First-principles data

## single Ta atom on freestanding 1H-phase WS2 monolayer with both S atoms removed from each of two neighbouring columns
RPBE on r²SCAN+rVV10 geometries results
remark: the same calculation in r2SCAN+rVV10 missed its lab check
maximum binding energy over all sites, relative to the free atom (positive = bound): 5.78 eV
energy at the penetration transition state, referenced to the free atom: -3.06 eV
energy at the global minimum site vs. adatom on the pristine sheet: -4.23 eV
energy relative to an adatom on the pristine sheet at the transition state for passing through: -1.52 eV

## surface dissociation step CH3CH2CH2* + * → CH3CHCH2* + H* on Co/Si-terminated CoSi(100)
r²SCAN+rVV10//rev-vdW-DF2 results
remark: not checked against measurements; the slab's lower magnetic state isn't used
reaction energy E_rxn, non-interacting separate adsorbates: 0.20 eV

## gaseous ScCl2, name: scandium dichloride
ωB97M-V//ωB97X-D3(BJ) results
Sc 3d character of the vertically ionized orbital: 71 %
residual weight of the vertically ionized orbital after projecting out the occupied free-atom shells: 29 %
rms radius of the orbital vacated by ionization without geometry relaxation: 1.1 Å

## amorphous In-Ga-Zn oxide (In:Ga:Zn = 1:1:4), In atom (bonded to 5 O; 2.83 Å from the defect) at interstitial H (charge -1; as H on metal; nearest metals Zn at 1.7 Å, Zn at 1.7 Å, In at 2.8 Å, Ga at 3.0 Å and Zn at 3.4 Å)
LAK on r²SCAN geometries results
remark: such values missed their lab check, which had only other elements; a learned potential made the glass; usually not the lowest form at this charge; the sign means little, as η is near 1
nuclear quadrupole interaction constant C_Q(¹¹⁵In): -220 MHz